Calculated properties

Compound, Symmetry, Case, Theory, Remark, Result, experimental value
Si5GeN8, "Cc, no. 9", "+2% biaxial strain in the (001) plane, other dimensions held", r2SCAN, -, electron effective mass 0.46 m_e, -
InBN2, "P-6m2, no. 187", -, vdW-DF, doubtful: it relaxed to a cell whose proportions differ from the given one's by over 8%, mean atomic volume 16.5 Å^3/atom, -
Pt3PdSi4, "Pm, no. 6", +0.75% biaxial strain in the (010) plane, LDA, -, density of states within about 0.2 eV of the Fermi energy 0.238 states/eV per atom; strain energy Es 1.057 meV/atom; mean in-plane stress σ∥ (positive = tensile) 1.600 GPa, -
Ge3SiC2, "P3m1, no. 156", at 2 GPa, r²SCAN+rVV10, -, change in cell volume -2.751 %, -
Cu3Si4O12, "Im-3, no. 204", -, SevenNet-l3i5 (machine-learned potential), -, vL (polycrystal) 8.986 km/s; shear sound speed (polycrystalline) 5.239 km/s; θD^el 846.6 K, -
LaMn4Zn8, "I4/mmm, no. 139", -, PW91, -, calculated band gap Eg 0.00 eV, -
W2SeTe3, -, "two-dimensional crystal, +3% uniaxial strain in its plane, at right angles to a shortest lattice vector, other dimensions held", HSE06@PBE, -, calculated band gap Eg 1.51 eV, -
A15 Cr3Pt, -, started as Pm-3n, r2SCAN, -, ρ_calc 11.75 g/cm³; mean nearest-neighbour (NN) spacing 2.383 Å; lattice parameter a 4.630 Å; d_min(Pt–any atom) 2.588 Å, a = 4.706 Å (A15)